formula & space group & theory & calculated smallest valence-to-conduction band separation at the same k-point [eV] & calculated band gap including spin-orbit coupling [eV] \\
\hline
AuLu$_{3}$O$_{6}$ & P-1 & HSE06 & 3.62 & 3.56 \\